Computed values

[DFT-HSE06] YInSSe (R3m): theoretical Eg (direct) = 2.442 eV
[HSEsol] ZrSn2S2Se4 (P3m1), +1.2% uniaxial strain along [0001]: theoretical Eg (direct) = 1.565 eV
[DFT-HSE06] PZO (PbZrO3) (P21/m), 12 GPa: theoretical Eg (direct) = 3.963 eV
[DFT-HSE06] CaOsO4 (I41/a): theoretical Eg (direct) = 2.005 eV, maximum site-projected spin moment = 0.858 μB
[DFT-HSE06] cesium lithium tin fluoride CsLiSnF6 (P312), in the unit cell of CsLiTiF6: theoretical Eg (direct) = 7.901 eV
[DFT-HSE06] magnesium lanthanum zirconium oxide MgLa2ZrO6 (R-3): theoretical Eg (direct) = 6.156 eV
[PBEsol+D3] beryllium telluride (BeTe) (P-3m1): theoretical Eg (direct) = 2.472 eV; vs experiment: BeTe (F-43m): smallest direct gap 4.2 eV
[DFT-PBEsol] monoclinic scandia, under uniaxial strain of -0.75% in the [001] direction: theoretical Eg (direct) = 3.812 eV; vs experiment: unstrained Sc2O3 (Ia-3): band gap 6.0 eV (approximate)
[vdW-DF-C09] InAlPSb (Pmm2): theoretical Eg (direct) = 0.298 eV
[HLE17] PbMg4SeTe4 (I4/mmm): theoretical Eg (direct) = 1.353 eV
[evGW@r2SCAN] indium gallium aluminum phosphide In3GaAl2P6 (P-4m2): theoretical Eg (direct) = 2.446 eV
[DFT-HSE06] CaGa2S2Se2 (Cccm), on the lattice of SrGa2S2Se2: theoretical Eg (direct) = 3.271 eV
[DFT-HSE06] scandium gallium nitride Sc2GaN3 (I4/mmm), ε_biax = -1% in the (001) plane: theoretical Eg (direct) = 1.550 eV, strain energy = 2.717 meV per atom, average of the two in-plane principal stresses (tension taken as positive) = -4.145 GPa
[MS-PBEl] cadmium hafnium oxide Cd2HfO4 (C2/m), ε_biax = +1.5% in the (001) plane: theoretical Eg (direct) = 1.898 eV
[PBEsol0+SOC] MgHgSn2As3P (P1), ε_biax = +1.5% in the (001) plane: theoretical Eg (direct) = 1.172 eV, strain energy = 2.905 meV per atom, average of the two in-plane principal stresses (tension taken as positive) = 1.154 GPa
[DFT-HSE06] CdZn4Se4Te (Cm): theoretical Eg (direct) = 1.936 eV
[DFT (LDA)] ZnWO4 (P2/c): theoretical Eg (direct) = 2.848 eV
[HSE06+D3(BJ)] YGeTe3 (P-31m): theoretical Eg (direct) = 1.274 eV, harmonic mean of the directional hole effective masses = 0.381 m0
[HISS+SOC] indium gallium aluminum antimonide In3Ga3Al2Sb8 (R3m): theoretical Eg (direct) = 0.391 eV
[DFT-HSE06] In2Ga2PAs3 (R3m): theoretical Eg (direct) = 0.531 eV
[DFT-PBEsol] K2YO6Br (Fm-3m) (remark: doubtful: two programs disagree under PBEsol): theoretical Eg (direct) = 0.592 eV
[DFT-HSE06] PbAg2S2 (P-3m1): theoretical Eg (direct) = 1.067 eV
[DFT-HSE06] Sn2TiS3Se3 (P3m1), at 2 GPa: theoretical Eg (direct) = 1.057 eV
[r2SCANh] GaBrI2 (P-1), 4 GPa: theoretical Eg (direct) = 2.662 eV